formula	space group	case	method	remark	result
CH$_3$C(O)CHC(CH$_2$)O on the (111) surface of molybdenum	-	-	r²SCAN+rVV10//rev-vdW-DF2	the same calculation in rev-vdW-DF2 missed its lab check	formation energy taking CH$_4$(g), H$_2$O(g) and H$_2$(g) as reference states 2.81 eV
SiHBr* on Si-terminated NbSi$_2$(10-12)	-	-	r²SCAN+rVV10//rev-vdW-DF2	the same calculation in rev-vdW-DF2 missed its lab check	formation energy taking SiH$_4$(g), HBr(g) and H$_2$(g) as reference states -1.76 eV
substitutional chlorine impurity (Cl_O) in an amorphous oxide of In and Zn in the atomic ratio 5:1	-	site: O, original coordination: 3 In (2.09, 2.10, 2.16 Å), Fermi level: CBM, reference states: ½Cl$_2$ and ½O$_2$	HISS	a learned potential made the glass; not checked against measurements; one site in one model; may include the glass's own relaxation; includes a lasting rearrangement of the glass	defect formation energy, q = +1 1.67 eV
vacant oxygen site near the boundary between amorphous Al$_2$O$_3$ and the (-201) face of β-phase Ga$_2$O$_3$	-	5.4 Å into the amorphous Al2O3 from interface 2, at a site bonded to 3 Al, Fermi level at the VBM of β-Ga2O3, against O2 molecules	hybrid DFT (HSE06)	one site in one model; not converged with the cell's size; a lower structure may be missing; not checked against measurements	formation energy (q = +2) -2.68 eV
Ni(CO) on Al/Ni-terminated NiAl(110)	-	-	rev-vdW-DF2	this method missed its lab check	ΔE$_{form}$ (ref. Ni(s), CH$_4$(g), H$_2$O(g), H$_2$(g)) 1.98 eV
Cl on O's site in amorphous InGaZnO4 of low density (4.75 g/cm³)	-	at an O site originally bonded to Ga at 1.88 Å, In at 2.10 Å, In at 2.22 Å, Zn at 2.48 Å, Fermi level at the conduction band minimum, against ½Cl2 and ½O2	DFT (r2SCAN)	a learned potential made the glass; not checked against measurements; one site in one model; may include the glass's own relaxation	defect formation energy, q = +1 1.68 eV
self-trapped holes (a peroxide at charge +2) in amorphous Ga2O3	-	on atoms within a few Å of an O site at the top of the valence band, originally bonded to Ga at 1.84 Å, Ga at 1.90 Å, Fermi level at the conduction band minimum, against the perfect film	hybrid DFT (HSE06)	a learned potential made the glass; not checked against measurements, and a related check on crystals missed; a single hole may be bound too weakly; one site in one model; includes a lasting rearrangement of the glass	defect formation energy, q = +1 2.43 eV
Ta$_4$N$_3$	I4/mmm	neutral missing tantalum atom, ordered compound, chemical-potential bounds set by the pure elements or by vacancy formation energy reaching zero, other compounds ignored	DFT (r2SCAN)	not checked against measurements	defect formation energy (Ta-rich) 0.28 eV; defect formation energy (N-rich) 0.00 eV
CH3CH adsorbed on Si-terminated Mo3Si(110)	-	-	RPBE//rev-vdW-DF2	the same calculation in rev-vdW-DF2 missed its lab check	ΔE$_{form}$ (ref. CH$_4$(g) and H$_2$(g)) 2.15 eV
an N vacancy near the interface of Si3N4 on the polar faces of Al0.25Ga0.75N	-	1.4 Å into the amorphous Si3N4 from interface 2, the N face, (000-1), of Al0.25Ga0.75N against Si3N4, at a site bonded to 3 Si, Fermi level at the VBM of Al0.25Ga0.75N, against N2 molecules	DFT (r2SCAN)	one site in one model; not checked against measurements	formation energy (q = +1) 0.57 eV; formation energy (q = 0) 3.41 eV
TiBr adsorbed on Al-terminated γ-TiAl(110)	-	-	RPBE//rev-vdW-DF2	the same calculation in rev-vdW-DF2 missed its lab check	ΔE$_f$ (vs. Ti(s), HBr(g), H$_2$(g)) -1.58 eV
O interstitial in an amorphous In-Ga mixed oxide (In:Ga = 2:1 by moles of metal)	-	at a site where it rests at charge 0 as a peroxide ion, with O bonded to Ga at 2.02 Å, Ga at 2.02 Å, In at 2.30 Å, and O bonded to In at 2.20 Å, In at 2.21 Å, Fermi level at the conduction band minimum, against ½O2	DD-PBE0	a learned potential made the glass; not checked against measurements, and a related check on crystals missed; one site in one model	defect formation energy, q = 0 0.90 eV; defect formation energy, q = -2 -1.22 eV
RuO(CH$_3$)F$_3$ on the (0001) surface of ruthenium	-	-	rev-vdW-DF2	this method missed its lab check	energy of formation from Ru(s), CH$_4$(g), HF(g), H$_2$O(g) and H$_2$(g) 0.55 eV
CH$_3$C(CH$_3$)N on the Al-terminated (001) surface of θ-phase CuAl$_2$	-	-	RPBE//rev-vdW-DF2	the same calculation in rev-vdW-DF2 missed its lab check	formation energy taking CH$_4$(g), NH$_3$(g) and H$_2$(g) as reference states 2.74 eV
Al(CH$_2$CHCH$_2$)(C$_2$H$_5$) on Al/Co-terminated CoAl(110)	-	-	rev-vdW-DF2	this method missed its lab check	ΔE$_f$ (vs. Al(s), CH$_4$(g), H$_2$(g)) 2.01 eV
SiH$_3$SiH$_2$/TiSi(210) (Si termination, lattice parameters b < c < a)	-	-	RPBE//rev-vdW-DF2	the same calculation in rev-vdW-DF2 missed its lab check	ΔE$_{form}$ (ref. SiH$_4$(g) and H$_2$(g)) -0.88 eV
O_i in a-In-Ga-Zn-O (In:Ga:Zn = 1:1:4)	-	at a site where it rests at charge 0 as a peroxide ion, with O bonded to Zn at 2.09 Å, Zn at 2.48 Å, In at 2.58 Å, and O bonded to Zn at 2.07 Å, In at 2.20 Å, In at 2.23 Å, Fermi level at the conduction band minimum, against ½O2	HISS	a learned potential made the glass; not checked against measurements, and a related check on crystals missed; a single hole may be bound too weakly; one site in one model	defect formation energy, q = -1 -0.10 eV
CH$_3$CH$_2$CH* on Al-terminated RuAl(100)	-	-	RPBE//rev-vdW-DF2	the same calculation in rev-vdW-DF2 missed its lab check	ΔE$_{form}$ (ref. CH$_4$(g) and H$_2$(g)) 3.07 eV
SiBr$_2$I* on Si-terminated TaSi$_2$(10-12)	-	-	rev-vdW-DF2	this method missed its lab check; some starts fell apart, so it may be short-lived	formation energy (gas-phase reference states: HBr, SiH$_4$, HI, H$_2$) -3.55 eV
Ni(PF$_3$)$_2$ on a NiSi(010) surface terminated by both Ni and Si atoms (indexed with b < a < c)	-	-	r²SCAN+rVV10//rev-vdW-DF2	the same calculation in rev-vdW-DF2 missed its lab check	ΔE$_{form}$ (ref. Ni(s), HF(g), PH$_3$(g), H$_2$(g)) -5.76 eV
substitutional F at the O site in amorphous In$_2$O$_3$	-	mean over 3 sites with 4 In around the defect's anion, Fermi level at the conduction band minimum, against ½F2 and ½O2	hybrid DFT (HSE06)	a learned potential made the glass; not checked against measurements; some sites trap no further electrons	defect formation energy, q = +1 -1.46 eV
CHCHCC(C)O on the (211) surface of iridium	-	-	optB88-vdW//rev-vdW-DF2	the same calculation in rev-vdW-DF2 missed its lab check	formation energy taking CH$_4$(g), H$_2$O(g) and H$_2$(g) as reference states 5.51 eV
an O vacancy near the interface of Al2O3 on Si(001)	-	3.8 Å into the amorphous Al2O3 from interface 2, the lower (001) face of Si against Al2O3, at a site bonded to 3 Al, Fermi level at the VBM of Si, against O2 molecules	hybrid DFT (HSE06)	one site in one model; includes a wider rearrangement of the stack; not converged with the cell's size; not checked against measurements	formation energy (q = +1) 5.95 eV
CHNCH adsorbed on Si-terminated CoSi2(111)	-	-	RPBE//rev-vdW-DF2	the same calculation in rev-vdW-DF2 missed its lab check	formation energy taking CH$_4$(g), NH$_3$(g) and H$_2$(g) as reference states 4.26 eV
missing oxygen atom near the interface of o-Hf$_{0.5}$Zr$_{0.5}$O$_2$(100) on a-SiO$_2$	-	0.3 Å into the orthorhombic Hf0.5Zr0.5O2 from interface 1, at a site bonded to 1 Hf + 1 Si + 1 Zr, Fermi level at the VBM of orthorhombic Hf0.5Zr0.5O2, against O2 molecules	HISS	one site in one model; not checked against measurements	formation energy (q = +2) -3.16 eV; formation energy (q = +1) 2.15 eV; formation energy (q = 0) 5.92 eV; formation energy (q = -1) 11.64 eV; formation energy (q = -2) 17.44 eV
CH$_3$O on CO-precovered Rh(111) (6.0 CO/nm²)	-	simulation cell of 1.01 nm² in the surface plane	r²SCAN+rVV10//rev-vdW-DF2	the same calculation in rev-vdW-DF2 missed its lab check on clean surfaces; the slab's lower magnetic state isn't used	formation energy taking CH$_4$(g), H$_2$O(g) and H$_2$(g) as reference states 0.54 eV; change in adsorption energy relative to the clean surface (positive = weaker binding) -0.25 eV
Ru(acac)2 adsorbed on Ru/Si-terminated CsCl-type RuSi(110)	-	acac: acetylacetonate	r²SCAN+rVV10//rev-vdW-DF2	the same calculation in rev-vdW-DF2 missed its lab check	ΔE$_{form}$ (ref. Ru(s), CH$_4$(g), H$_2$O(g), H$_2$(g)) 10.84 eV
interstitial Cl in amorphous In-Ga-Zn oxide (In:Ga:Zn = 3:1:1)	-	at a site where it rests at charge -1 as a chloride ion, with Cl bonded to In at 2.56 Å, Zn at 2.85 Å, In at 2.93 Å, Fermi level at the conduction band minimum, against ½Cl2	DD-PBE0	a learned potential made the glass; not checked against measurements; one site in one model; includes a lasting rearrangement of the glass	defect formation energy, q = -1 -0.74 eV
atomic H adsorbed on Si-terminated C54-TiSi2(111) precovered with 3.7 N(CH3)2 per nm²	-	1.36 nm² cell	RPBE//rev-vdW-DF2	the same calculation in rev-vdW-DF2 missed its lab check on clean surfaces	H$_2$(g)-referenced formation energy -0.23 eV; change in adsorption energy relative to the clean surface (positive = weaker binding) -0.10 eV
CHC adsorbed on Al/Sc-terminated Al3Sc(111)	-	-	optB88-vdW//rev-vdW-DF2	the same calculation in rev-vdW-DF2 missed its lab check	ΔE$_{form}$ (ref. CH$_4$(g) and H$_2$(g)) 2.86 eV
Ta(HBr)NBr$_4$ adsorbate on an ε-TaN(10-11) slab with N termination	-	-	RPBE//rev-vdW-DF2	the same calculation in rev-vdW-DF2 missed its lab check	ΔE$_{form}$ (ref. Ta(s), HBr(g), NH$_3$(g), H$_2$(g)) -5.26 eV
atomic Co adsorbed on Co/Si-terminated CoSi(100) precovered with 12.8 Si per nm²	-	simulation cell of 1.56 nm² in the surface plane	r²SCAN+rVV10//rev-vdW-DF2	the same calculation in rev-vdW-DF2 missed its lab check on clean surfaces; the surface itself rearranges; the layer rearranges into a higher form than its reference, and a lower one may exist; the slab's lower magnetic state isn't used	E$_f$ vs. bulk Co 0.02 eV